| Crystal | Space group | Case | Method | Remark | Surface energy σ [J m⁻²] |
|---|---|---|---|---|---|
| cubic MgSi23 | Pm-3n | (2 1 1) slab | r²SCAN | - | 1.03 |
| rhombohedral TiNb3O6 | R-3 | (3-1-21) slab | r2SCAN+U | - | 1.15 |
| orthorhombic Sr3Zr2O7 | Cmcm | (0 1 1) slab | r²SCAN | - | 1.13 |
| hexagonal Y10Sn3Sb3 | P-62m | (0001) slab | r²SCAN | - | 0.97 |
| hexagonal YPd2In | P63/mmc | (21-30) slab | r²SCAN | - | 1.33 |
| half-Heusler ZrPtSn | - | (3 3 1) slab | r2SCAN+rVV10 | may be polar | 2.18 |
| monoclinic GaAl3N4 | Pm | (0 1 0) slab | r²SCAN | - | 2.37 |
| orthorhombic FeCoB | Fmmm | (1 0 0) slab | r²SCAN | - | 2.73 |
| ThCo3 | R-3m | (0001) surface | r²SCAN | - | 1.39 |
| orthorhombic NiRhB | Pnma | (0 1 3) slab, no spin | r²SCAN | - | 2.28 |
| cubic Ra2Ge | Fm-3m | (3 3 1) slab | r²SCAN | - | 0.39 |
| orthorhombic Cs2OsO5 | Fmm2 | (1 0 1) slab | r²SCAN | - | 0.14 |
| monoclinic Cu2CdGeTeSe3 | Cm | (1 0 0) slab | r2SCAN+rVV10 | may be polar | 0.57 |
| orthorhombic HfTa3Si2 | Fmm2 | (1 0 1) slab | r²SCAN | - | 2.61 |
| tetragonal Hg4Te3S | P-4m2 | (1 0 0) slab | r²SCAN | - | 0.15 |
| monoclinic Ni8Rh3 | C2/m | (1 1 2) slab | r²SCAN | - | 2.23 |
| Ba2YTaO6 | Fm-3m | (100) surface | r²SCAN | - | 1.14 |
| orthorhombic laughing gas | Pnma | (1 0 1) slab | r2SCAN+rVV10 | - | 0.09 |
| Sc2InAl | P4/mmm | (110) surface | r²SCAN | - | 1.16 |
| Mn2Co | Cmcm | (131) surface | r²SCAN | - | 2.10 |
| monoclinic Rb2Sb3Te6 | C2/m | (1 1 1) slab | r2SCAN+rVV10 | - | 0.25 |
| LaLuO3 | Pnma | (100) surface | r²SCAN | - | 1.18 |
| hexagonal Y2NiP2 | P63/mmc | (10-13) slab, no spin | r²SCAN | - | 1.40 |
| trigonal Ba3MgTaNbO9 | P3m1 | (01-12) slab | r²SCAN | - | 1.00 |
| Ba8Bi4O3 | C2 | (11-3) surface | r2SCAN+rVV10 | may be polar | 0.44 |
| β-yttrium pyrosilicate | - | (1 1 0) slab | r²SCAN | - | 1.12 |
| tetragonal Cu2BeSnS4 | I-42m | (0 0 1) slab | r²SCAN | may be polar | 1.29 |
| triclinic Cu2ZnSiTeSe3 | P1 | (0 1 1) slab | r²SCAN | - | 0.39 |
| orthorhombic Hf3MoZn2 | Cmmm | (0 0 1) slab | r²SCAN | - | 1.80 |
| Zr2TaC | R-3m | (10-14) surface | r²SCAN | - | 1.48 |
| tetragonal Ga4SnSb2Te | I-4 | (1 0 0) slab | r²SCAN | - | 0.64 |
| orthorhombic Ba3Au4Sn4 | Immm | (1 1 4) slab | r²SCAN | - | 0.53 |